Computed values

compound, space group, system, theory, remark, result
"interstitial ruthenium impurity in amorphous hydrogenated silicon-rich nitride (SiN:H, 13% H)", -, "total charge 0, sample mean over the set of cells", r2SCAN, the glass is a bond-switching model, total spin magnetic moment at the initial NEB endpoint 0 μB; dNN(Ru) in the initial state of migration 1.64 Å; strain energy of the amorphous host at the initial state of the hop 4.41 eV
decomposition reaction Ru(CO)4(g) → Ru(s) + 4CO(g), -, -, ωB97M-V with measured sublimation enthalpies, this method missed its lab check, enthalpy of reaction at 298 K 0.10 eV
reaction Al(iPr-amd)Cl* → Al(iPr-amd)* + Cl* on Al/Ni-terminated NiAl(110), -, "iPr-amd: N,N'-diisopropylacetamidinate", r2SCAN+rVV10//rev-vdW-DF2, this method puts whole depositions too far uphill, ΔEr (each adsorbed species calculated separately) 0.28 eV
θ-aluminum(III) oxide, -, "magnesium diffusing interstitially, path: the lowest for long-range travel along one line, charge +2", HSE06, a rival form or path lies close; not checked against measurements, "migration volume (positive if pressure raises the barrier) 1.3 Å³; dE_m/dε for in-plane biaxial strain, (001) plane (ε > 0 in tension) -55 meV/%; strain derivative of the migration barrier for uniaxial stress along [100] (tensile strain positive) 1 meV/%"
"Br adsorbed on clean Cu(110), coverage 1.4 nm⁻²", -, "removal of one surface atom as CuBr(g), cell area 0.72 nm²", RPBE//r2SCAN+rVV10, not checked against measurements; an upper bound, "removal energy of the most easily removed site found, with surface species providing any ligands 2.84 eV"
the gas-phase ion-pair formation e⁻ + SiHFBrI → SiHBrI⁺ + F⁻ + e⁻, -, -, B2GP-PLYP-D3(BJ)//ωB97X-D3(BJ), not checked against measurements, thermochemical threshold Eth(0 K) 10.42 eV
aqueous-phase ligand substitution [Pb(H2O)6]²⁺ + F⁻ → [PbF(H2O)3]⁺ + 3 H2O, -, -, ωB97M-V/C-PCM//B3LYP-D4 with no outer waters, the same calculation in ωB97M-V/SMD missed its lab check, log10 K_assoc at T = 25 °C 18.7
low-density amorphous InGaZnO4 (5.53 g/cm³), -, "12 non-hydroxyl O atoms (those within 4 Å of the defect) at interstitial H (charge +1; as a hydroxyl; nearest metals In at 2.6 Å, Zn at 2.7 Å, In at 2.8 Å, Ga at 3.0 Å and In at 3.1 Å)", r2SCAN, "not checked against measurements; a learned potential made the glass; without the cell's charged background, about 0.2 eV higher per unit of positive charge", initial-state contribution to the mean oxygen 1s binding-energy shift from the same atoms in the absence of the defect 0.10 eV
3C-carborundum, -, "carbon–silicon divacancy, 3C polytype, charge +1, spin 3/2, about C3v symmetry, nucleus: Si with 4 C at 1.84 to 1.89 Å, 1.84 Å from the atom with the most spin, mean of 6 alike", r2SCAN on HSE06 geometries, a state with opposed spins is lower; not HSE06's ground state, Voronoi spin population of the atom 0.008 electrons
hydroxylated monoclinic ZrO2(-111) facet bearing 4.5 bridging OH groups per square nanometer, -, "H2O adsorbed on a full inhibitor layer of (dimethylamino)trimethylsilane (bound by SiMe3(NMe2) + H* → SiC3H9* + C2H7N; 3.0 per nm²), 1.33 nm² slab cell, gas phase at 10 Pa", transition-state theory on HSE06-D3(BJ)//r2SCAN+rVV10, r2SCAN+rVV10 missed its lab check on layers' densities and losses, "lg θeq for molecular adsorption at 250 °C, with no reactions considered -5.6"
CF/a-SiO2 with 4.1 surface OH groups per nm², -, "molecular adsorption, coverage 0.69 nm⁻²", rev-vdW-DF2//r2SCAN+rVV10, "the same calculation in r2SCAN+rVV10 missed its lab check; one small patch, and a learned potential made the glass; the surface is metastable, as it has a lower form; at best metastable, as a reacted form is lower in r2SCAN+rVV10", adsorption energy (negative if bound) -0.47 eV
H-covered Si(110), -, "reaction SiHCl(g) + H* → SiH2Cl* (insertion in a surface bond) at a surface Si atom, 1.25 nm² cell", r2SCAN+rVV10, not checked against measurements, "ΔE_ads before reaction (negative if bound) -0.77 eV; energy of reaction, from isolated reactants to product -2.46 eV"
TiN(100) (clean surface), -, "reaction [C5H4N]* + Mo(NtBu)2(NMe2)2 → NMe2* + [C5H4N]Mo(NtBu)2(NMe2)* (Mo(NtBu)2(NMe2)2 = bis(tert-butylimido)bis(dimethylamido)molybdenum) at a full inhibitor layer of pyridine (bound by pyridine → C5H4N* + ½ H2; 4.5 per nm²), supercell area of 1.78 nm²", optB88-vdW//r2SCAN+rVV10, "not checked against measurements; from a constrained structure, not a true saddle", TS energy relative to separated reactants 4.41 eV; surface reaction barrier starting from the adsorbed state 5.37 eV
Mo(C6H6) adsorbed on Mo(110) precovered with 8.0 O per nm², -, 1.12 nm² cell, RPBE//rev-vdW-DF2, the same calculation in rev-vdW-DF2 missed its lab check on clean surfaces, "formation energy relative to Mo(s), CH4(g) and H2(g) 7.60 eV"
"second saddle point on the path by which water, aided by H3PO4, cleaves the Si–N bond of the silicon nitride model compound Si(NH2)(OH)2-NHSiH3 in aqueous solution", -, "3 further explicit waters, etchant at 1 mol/L, associative path; at this point: H transfer", B3LYP-D4/C-PCM, -, d(Si–N) for the bond to the leaving group 1.754 Å; magnitude of the imaginary vibrational frequency 607 cm^-1
gaseous Nb(SiH3)F4, -, name: tetrafluoro(silyl)niobium, ωB97X-D3(BJ), -, interatomic distance d(Nb-Si) 2.607 Å; center-to-ligand d_min(Nb–F) 1.842 Å; longest centre–ligand distance r_max(Nb–F) 1.870 Å; smallest angle subtended at niobium by two bonded fluorine atoms 93 degrees; maximum F-Nb-F angle 163 degrees; smallest ∠(F–Nb–Si) 79 degrees
amorphous Si3N4 with 4.3 NH2 and 4.3 NH per nm², -, "trimethoxy(phenyl)silane adsorbed, 1.16 nm² cell", ωB97M-V//r2SCAN+rVV10, not checked against measurements; one patch of a glass that a learned potential made; the reference surface relaxed to a lower form; the slab has a lower form, ΔE_ads for the molecularly adsorbed state (negative = stable) -1.09 eV
C, Fd-3m, "N on C's site next to interstitial H, charge +1, spin 1/2, about C3v symmetry, nucleus: C with 4 C at 1.48 to 1.55 Å, 1.48 Å from the atom with the most spin, mean of 3 alike", r2SCAN on HSE06 geometries, -, Voronoi spin population of the atom 0.002 electrons
N(CH3)2* → CH3NCH2* + H* on the Si-terminated C54-TiSi2(111) surface, -, -, r2SCAN+rVV10//rev-vdW-DF2, not checked against measurements, ΔEr (each adsorbed species calculated separately) 0.12 eV
isolated Na atom dissolved in bond-switching-generated amorphous SiO2 of standard density, -, average of the lowest-energy sites of the cells, HSE06 on r2SCAN geometries, not checked against measurements; the glass is a bond-switching model; charge or spin leaves the guest in some cells; an electronic state is unsure, (0/+) thermodynamic transition level above the valence band edge 6.81 eV
gaseous Sn(SH)3⁺, -, cation of: tris(sulfanyl)tin, ωB97M-V//ωB97X-D3(BJ), -, multiplicity of the electronic ground state 1
wurtzite-structure AlN with 25% of its cation sites occupied by Sc, -, "(0001) growth plane, +1% biaxial strain, disorder represented by a single quasi-random Al36Sc12N48 supercell", LDA, not checked against measurements, stiffened longitudinal acoustic velocity along c 8.92 km/s
AlN, P63mc, "ordered alloy with As on 1 of 8 N sites, wurtzite structure, neutral Al8N7As cell of symmetry P3m1, in tension along [0001], other stresses relaxed", PBEsol, -, true tensile stress σ at ε = 1% 2.81 GPa; true tensile stress σ at ε = 2.5% 7.02 GPa; true tensile stress σ at ε = 5% 13.9 GPa; true tensile stress σ at ε = 7.5% 20.1 GPa; true tensile stress σ at ε = 8.8% 22.8 GPa; true tensile stress σ at ε = 10% 25.3 GPa
wurtzite gallium mononitride, -, "nitrogen on the gallium site, charge -1, spin 1/2, about Cs symmetry, nucleus: Ga with 4 N at 1.85 to 1.97 Å, 3.65 Å from the atom with the most spin, mean of 2 alike", HSE06, -, e²qQ/h for ⁶⁹Ga -28.9 MHz; EFG asymmetry (Vxx − Vyy)/Vzz 0.13; Voronoi spin population of the atom 0.000 electrons; integrated d spin density inside the atomic PAW sphere 0.001 electrons